formula & symmetry & case & theory & remark & result \\
\hline
Cu₂AlGaS₂Se₂ & C2 & - & DFT-PBEsol & - & highest zone-centre vibration of the computed cell 411.9 cm⁻¹; energy of mixing from CuAlSSe and CuGaSSe in the I212121 structure 1.143 meV/atom \\
TiSnO₄ & I4₁md & - & DFT-PBEsol & - & highest zone-centre vibration of the computed cell 755.8 cm⁻¹; energy of mixing from SnO2 and TiO2 in the P42/mnm structure 44.77 meV/atom \\
Rb₂V₂BrCl₅ & Amm2 & - & DFT-PBEsol & not the ground state; doubtful: the cells may be in different spin or electronic states, so their differences needn't come from the stated change & highest zone-centre vibration of the computed cell 313.4 cm⁻¹ \\
MgSnGe₂O₄ & I4mm & - & rVV10 & - & highest zone-centre vibration of the computed cell 589.1 cm⁻¹ \\
Sn₂Si₅Ge & Pm & - & GFN1-xTB (tight binding) & - & highest zone-centre vibration of the computed cell 472.6 cm⁻¹; energy of mixing from SnGe3 and SnSi3 in the R3m structure -39.48 meV/atom \\
LaYGeMoO₈ & I4̄ & - & MACE-MPA-0 (machine-learned potential) & - & highest zone-centre vibration of the computed cell 850.6 cm⁻¹ \\
AlIn₃N₄ & P4̄3m & - & N12 & - & highest zone-centre vibration of the computed cell 642.2 cm⁻¹; energy of mixing from AlN and InN in the F-43m structure 43.57 meV/atom \\
MnPtF₆ & R3̄ & +3% strain applied along the [112̄0] axis & PET-OMat-S (machine-learned potential) & - & highest zone-centre vibration of the computed cell 605.1 cm⁻¹; energy relative to the unstrained cell 0.995 meV/atom; uniaxial stress, positive in tension 0.742 GPa \\
LaLuAg₂O₂ & Imma & - & MACE-MPA-0 (machine-learned potential) & - & highest zone-centre vibration of the computed cell 536.0 cm⁻¹ \\
titanium(IV) oxide & C2/m & - & DFT-PBEsol & doubtful: two programs disagree under PBEsol & highest zone-centre vibration of the computed cell 789.0 cm⁻¹ \\
MgSbS₂Cl & C2/m & - & DFT-HSE06 & - & highest zone-centre vibration of the computed cell 356.9 cm⁻¹ \\
Zn3CdTe4 & P-43m & - & DFT-r2SCAN & - & highest zone-centre vibration of the computed cell 172.6 cm⁻¹; energy of mixing from CdTe and ZnTe in the F-43m structure 11.68 meV/atom \\
Ca₃GeO & Imma & - & DFT-HSE06 & - & highest zone-centre vibration of the computed cell 382.1 cm⁻¹ \\
RbKTl₂S₂ & Pm & - & r2SCAN+D3(BJ) & - & highest zone-centre vibration of the computed cell 228.1 cm⁻¹ \\
CsKAuBi & Ama2 & - & Hartree-Fock & - & highest zone-centre vibration of the computed cell 136.0 cm⁻¹; energy of mixing from Cs2AuBi and K2AuBi in the Cmcm structure 19.89 meV/atom \\
W₂Se₃Te & Cm & - & r2SCAN+D3(BJ) & - & highest zone-centre vibration of the computed cell 294.9 cm⁻¹ \\
ScAsS₄ & P1̄ & - & HSE06+D3(BJ) & - & highest zone-centre vibration of the computed cell 475.7 cm⁻¹ \\
BaSeI & C2/m & - & DFT-r2SCAN & - & highest zone-centre vibration of the computed cell 275.4 cm⁻¹ \\
KRb₂YI₆ & R3̄ & - & PBEsol+D3(BJ)-ATM & doubtful: it relaxed to a cell whose proportions differ from the given one's by over 8% & highest zone-centre vibration of the computed cell 170.2 cm⁻¹ \\
RuCoNiAl3 & P4mm & - & SevenNet-0 (machine-learned potential) & - & highest zone-centre vibration of the computed cell 355.6 cm⁻¹ \\
OsAlCl6 & R-3m & on the lattice of OsTlCl6 & PET-OMat-S (machine-learned potential) & - & highest zone-centre vibration of the computed cell 383.2 cm⁻¹ \\
Be₄Zn₃CdSe₈ & P1 & - & DFT-PBEsol & - & highest zone-centre vibration of the computed cell 521.9 cm⁻¹; energy of mixing from BeZnSe2 and BeCdSe2 in the Pna21 structure 5.578 meV/atom; hole mass (harmonic mean over directions) 0.375 m_e \\
Hg₂Cl₃I & Pmm2 & - & HSE06+D3(BJ) & doubtful: it relaxed to a cell whose proportions differ from the given one's by over 8% & highest zone-centre vibration of the computed cell 287.3 cm⁻¹ \\
Ba₂Al₃NiGe₄ & C222 & - & PET-OMat-S (machine-learned potential) & - & highest zone-centre vibration of the computed cell 301.2 cm⁻¹ \\